Computed values

1. HPbOBr in Pnma, (100) surface, 10.9 Å film: DFT (LDA) (remark: doubtful: the cell isn't fully relaxed) valence band maximum below the vacuum level 6.8 eV
2. AsTaO4 in Pc: MACE-MPA-0 (machine-learned potential) formation energy -2.3 eV atom⁻¹
3. rutile CrO2(100) slab, 8.9 Å film: vdW-DF-cx average DOS within approximately ±0.2 eV of the Fermi level 0.377 states/eV per atom, spin polarisation near the Fermi level 99.98 %, largest atomic spin magnetic moment 2.204 μ_B
4. CoPtSi2 in Pmn21: PW91 (remark: doubtful: it includes the strain energy of another functional's geometry) formation energy -0.5 eV atom⁻¹
5. ScAuGe in P4/nmm, (100) surface, 9.5 Å film: DFT-PBE workfunction 3.8 eV
6. In3GaSe2S2 in P3m1, under -3% of biaxial strain in the (0001) plane: PBE+D3(BJ) cell parameter a 3.770 Å, lattice parameter c 16.54 Å
7. HfZrTi2O8 in Amm2: DFT-HSE06 (remark: doubtful: it includes the strain energy of another functional's geometry) enthalpy of mixing ΔH_mix from the Amm2 end members HfZr3O8 and HfTi3O8 69.04 meV per atom
8. CuAl4 in Immm, (001) surface, 21.1 Å film: DFT (LDA) average DOS within approximately ±0.2 eV of the Fermi level 0.388 states/eV per atom
9. SnGeSi2O8 in Immm: MACE-MPA-0+D3(BJ) (machine-learned potential) B0 246 GPa
10. orthorhombic ZnGeN2(100) slab, 5.5 Å film: DFT-PBEsol electron affinity (EA) 4.1 eV
11. InAlN2(110) slab in I-42d, 5.0 Å film: DFT-PBE (remark: doubtful: it includes the strain energy of another functional's geometry) surface energy γ 1.9 J m⁻²
12. PtSeS in P3m1, neutral Pt vacancy (next to 6 S), 36-atom cell: vdW-DF-cx average DOS within approximately ±0.4 eV of the Fermi level 0.341 states/eV per atom
13. SnS2(110) slab in I-42d, 7.8 Å film: DFT-r2SCAN theoretical band gap 2.0 eV; vs observed: bulk SnS2 (hexagonal, P-3m1): band gap 2.3 eV
14. PtNiSi in F-43m: PET-OMat-S (machine-learned potential) formation energy -0.6 eV atom⁻¹
15. PbSnSTe(11-20) slab in R3m, 4.4 Å film: DFT (LDA) electron affinity (EA) 3.8 eV
16. Sc2O3(0001) slab in R-3c, 9.6 Å film: PET-OMat-S+D3(BJ) (machine-learned potential) surface energy γ 1.6 J m⁻²